First-principles data

[rev-vdW-DF2//r2SCAN+rVV10] bare W(110), reaction WCl5 → WCl5* (between the inhibitors) at a full inhibitor layer of bis(dimethylamino)dimethylsilane (bound by SiMe2(NMe2)2 → SiC4H12N* + C2H6N*; 1.3 per nm²), 1.48 nm² cell (remark: not checked against measurements): reaction energy before product desorption, relative to the separated reactants = -3.26 eV
[optB88-vdW//rev-vdW-DF2] bond-breaking step that turns adsorbed CHC into adsorbed C2 plus hydrogen adatom on Al/Co-terminated CoAl(110) (remark: not checked against measurements; the program warned about an electronic state): reaction energy for separately adsorbed reactants and products = 0.27 eV
[RPBE//rev-vdW-DF2] the reaction MoH* + H* → Mo* + H2* on Si-terminated hexagonal MoSi2(10-11) (remark: this method puts whole depositions too far uphill): reaction energy for separately adsorbed reactants and products = 0.51 eV
[optB88-vdW//rev-vdW-DF2] elementary step Al(CH3)Cl2* → AlCl2* + CH3* on RhAl(110) with mixed Al/Rh termination (remark: this method puts whole depositions too far uphill): reaction energy for separately adsorbed reactants and products = 0.12 eV
[r2SCAN+rVV10] amorphous Al2O3 surface with an OH density of 7.2 nm⁻², reaction O-H* + SnCl4 → O-SnCl3* + HCl, surface cell area 1.11 nm² (remark: not checked against measurements; one patch of a glass that a learned potential made; other bonds change too; the slab has a lower form): reaction energy between isolated reactants and isolated products = -0.41 eV
[RPBE//rev-vdW-DF2] the reaction Ti(N(CH3)2)(Cp)* → Ti(Cp)* + N(CH3)2* on N/Ti-terminated TiN(100) (remark: this method puts whole depositions too far uphill): reaction energy for separately adsorbed reactants and products = 0.91 eV
[rev-vdW-DF2 on r2SCAN+rVV10 geometries] amorphous SiO2 with one OH group to six Si (modelled as Si36O75H6), reaction Si-OH + H2 → Si-H + H2O of one molecule with one Si-OH bond, lowest found in a search over such bonds (remark: the same calculation in r2SCAN+rVV10 missed its lab check on reaction energies; the glass is a bond-switching model): reaction energy E_rxn (w.r.t. the isolated molecule and bare glass, by-product outgassed, negative if downhill) = 0.87 eV
[RPBE//rev-vdW-DF2] bond scission of adsorbed MoO(OH) that gives MoO* and OH* on the Si-terminated (110) surface of Mo5Si3 (remark: this method puts whole depositions too far uphill): reaction energy for separately adsorbed reactants and products = 0.05 eV
[rev-vdW-DF2] the reaction AlCl3* + CuCl* → AlCl4* + Cu* on Al-terminated θ-CuAl2(001) (remark: this method puts whole depositions too far uphill; the surface itself rearranges): reaction energy for separately adsorbed reactants and products = 0.05 eV
[optB88-vdW//rev-vdW-DF2] elementary step CHCHCHC* → CHCHC* + CH* on Al3Sc(111) with mixed Al/Sc termination (remark: not checked against measurements): reaction energy for separately adsorbed reactants and products = 0.51 eV
[rev-vdW-DF2] the reaction TiI2* + H* → TiI* + HI* on Al-terminated Al3Ti(110) (remark: this method puts whole depositions too far uphill): reaction energy for separately adsorbed reactants and products = 2.00 eV
[optB88-vdW//rev-vdW-DF2] bond-breaking step that turns adsorbed CHCCCHCHC into adsorbed CCHCHCCC plus hydrogen adatom on Al/Ir-terminated IrAl(110) (remark: not checked against measurements): reaction energy for separately adsorbed reactants and products = -0.14 eV
[RPBE//rev-vdW-DF2] reaction Ni(tmeda)Cl2* + H* → Ni(tmeda)Cl* + HCl* on Ni-terminated δ-Ni2Si(100) (axes b < a < c), tmeda: tetramethylethylenediamine (remark: this method puts whole depositions too far uphill): reaction energy for separately adsorbed reactants and products = 0.01 eV
[ωB97M-V//r2SCAN+rVV10] silicon (100) surface, 2×1 dimer reconstruction, with one hydrogen atom on each dimer atom, reaction Mo(PhEt)2 → Mo(PhEt)* + PhEt (with further changes of bonds; Mo(PhEt)2 = bis(ethylbenzene)molybdenum), surface cell area 1.18 nm² (remark: not checked against measurements; a structure isn't fully relaxed; other bonds change too): reaction energy between isolated reactants and isolated products = -0.19 eV
[r2SCAN+rVV10] clean Si(001)-(2×1) with its surface layer replaced by Ge, reaction Pb (adatom) + Ge (top layer) → Pb (top layer) + Ge (adatom) (an adatom's exchange into the top layer), 2.36 nm² supercell (remark: not checked against measurements): ΔrE = 0.76 eV, reaction energy for forming the product at the most favorable site found = 0.35 eV
[PBE0-D3(BJ) on r2SCAN+rVV10 geometries] amorphous Si3N4, reaction Si-N + H2 → Si-H + H-N of one molecule with one Si-N bond, lowest found in a search over such bonds (remark: the same calculation in r2SCAN+rVV10 missed its lab check on reaction energies; a learned potential made the glass; the attacked bond doesn't fully break): reaction energy relative to the gas-phase molecule and the pristine glass (negative = exothermic) = -0.55 eV
[rev-vdW-DF2] CH2CHCH2(ads) → CH2CHCH(ads) + H(ads) on Si-terminated NiSi2(111) (remark: not checked against measurements): reaction energy for separately adsorbed reactants and products = 0.25 eV
[rev-vdW-DF2] COH* → OH* + C* on Ru/Si-terminated RuSi(110) (CsCl structure) (remark: not checked against measurements): reaction energy for separately adsorbed reactants and products = -0.23 eV
[optB88-vdW//rev-vdW-DF2] reaction Ti(CH3)* → Ti* + CH3* on Si-terminated C54-TiSi2(111) (remark: this method puts whole depositions too far uphill): reaction energy for separately adsorbed reactants and products = 0.19 eV
[RPBE//rev-vdW-DF2] reaction (Cp)* → cyclo[CCHCHCHCH]* + H* on N-terminated ε-TaN(10-11) (remark: not checked against measurements): reaction energy for separately adsorbed reactants and products = -0.88 eV
[optB88-vdW//rev-vdW-DF2] dissociation of SiH2N(C(CH3)(NCH3))(CH3)* into SiHN(C(CH3)(NCH3))(CH3)* and H* on Ir(111) (remark: not checked against measurements): reaction energy for separately adsorbed reactants and products = -0.79 eV
[r2SCAN+rVV10] hydroxylated bixbyite In2O3(111) with 3.4×10¹⁴ cm⁻² bridging OH groups, reaction OH* + CF3COOH → O2CCF3* + H2O (surface group's replacement), 1.78 nm² supercell (remark: not checked against measurements; the product isn't quite the equation's): energy of the separated products relative to the separated reactants = -1.02 eV, energy change from separated reactants to products still adsorbed on the surface = -2.03 eV, desorption energy of the volatile product = 1.01 eV
[r2SCAN+rVV10] amorphous HfO2 surface with an OH density of 6.7 nm⁻², reaction O-H* + InMe3 → O-InMe2* + CH4 (InMe3 = trimethylindium), surface cell area 1.19 nm² (remark: not checked against measurements; one patch of a glass that a learned potential made): reaction energy before product desorption, relative to the separated reactants = -2.03 eV, reaction energy between isolated reactants and isolated products = -1.91 eV, ΔE_des (gaseous product) = 0.12 eV
[r2SCAN+rVV10//rev-vdW-DF2] surface reaction Mo(C2H4)Cl4_ads → MoCl4_ads + C2H4_ads over Mo(110) (remark: this method puts whole depositions too far uphill): reaction energy for separately adsorbed reactants and products = -1.15 eV
[PBE0-D3(BJ) on r2SCAN+rVV10 geometries] phosphosilicate glass (PSG) with P:Si = 1:8 (Si32P4O74 model), reaction Si-O + HCl → Si-Cl + H-O of one molecule with one Si-O bond, representative scissile bond of 1.61 Å, attacked Si center 4-fold coordinated by O, departing O 2-fold by Si with a bond angle of 158° (remark: the same calculation in r2SCAN+rVV10 missed its lab check on reaction energies; the glass is a bond-switching model): reaction energy relative to the gas-phase molecule and the pristine glass (negative = exothermic) = 0.51 eV
[RPBE//rev-vdW-DF2] the reaction (CH3)2NNH2* → N(CH3)2* + NH2* on Rh(111) precovered with 6.0 N per nm², 1.01 nm² cell (remark: not checked against measurements; the layer has a lower arrangement that the search missed): reaction energy for separately adsorbed reactants and products = -0.24 eV
[RPBE//r2SCAN+rVV10] Nb(110) with 3.3 F/nm² on the terrace, etch step *NbF2 + *F → NbF3(g) (the Nb is an adatom, and takes F from the terrace), 1.23 nm² supercell (remark: not checked against measurements): reaction energy with the adsorbed products as the final state = 0.47 eV
[rev-vdW-DF2 on r2SCAN+rVV10 geometries] organosilicate glass (SiCOH) with CH2 as a quarter of its bridges (modelled as Si32C16O48H32), reaction Si-O + HBr → Si-Br + H-O of one molecule with one Si-O bond, at one 1.62 Å bond picked as typical, with the attacked Si bonded to 4 O, and the leaving O to 2 Si at an angle of 136° to the bond (remark: the same calculation in r2SCAN+rVV10 missed its lab check on reaction energies; the glass is a bond-switching model; the attacked bond doesn't fully break): reaction energy relative to the gas-phase molecule and the pristine glass (negative = exothermic) = 1.09 eV
[HSE06-D3(BJ)//r2SCAN+rVV10] amorphous WO3 surface bearing 4.1 OH groups per square nanometer, a model of the native oxide on W metal, reaction O-H* + Hf(NMe2)4 → O-Hf(NMe2)3* + HNMe2 (Hf(NMe2)4 = tetrakis(dimethylamido)hafnium) at a full inhibitor layer of acetic acid (bound by AcOH + OH* → C2H3O2* + H2O; 3.4 per nm²), surface cell area 1.46 nm² (remark: not checked against measurements; its electronic state is in doubt; may be too low, as electrons probably enter the slab's coarsely sampled conduction band; one patch of a glass that a learned potential made): reaction energy before product desorption, relative to the separated reactants = -1.34 eV, reaction energy between isolated reactants and isolated products = -1.20 eV
[rev-vdW-DF2] the reaction Ru(Me-amd)2(CO)2* → Ru(Me-amd)(CO)2* + Me-amd* on Ru(10-11), Me-amd: N,N'-dimethylacetamidinate (remark: this method puts whole depositions too far uphill): reaction energy for separately adsorbed reactants and products = -1.23 eV
[r2SCAN+rVV10] hydrogenated amorphous silicon carbonitride (SiCN:H) with 39% H (modelled as Si36N22C28H54), reaction Si-CH3 + CH3OH → Si-OCH3 + CH4 of one molecule with one Si-CH3 bond, at one 1.87 Å bond picked as typical, with the attacked Si bonded to 1 H and 3 C, and the leaving C to 3 H and 1 Si at angles of 105°, 113° and 114° to the bond (remark: this method missed its lab check on reaction energies; the glass is a bond-switching model): reaction energy E_rxn (w.r.t. the isolated molecule and bare glass, by-product outgassed, negative if downhill) = -1.32 eV
[optB88-vdW//rev-vdW-DF2] elementary step CH2NH2* → CHNH2* + H* on the Si-terminated (011) surface of IrSi (axes b < a < c) (remark: not checked against measurements): reaction energy for separately adsorbed reactants and products = 0.36 eV